Calculated properties

[r2SCAN meta-GGA] Sc6RuSb2 [P-62m]: resistivity times mean free path along worst axis = 38.9 ×10⁻¹⁶ Ω m², spin polarisation of current = 19 %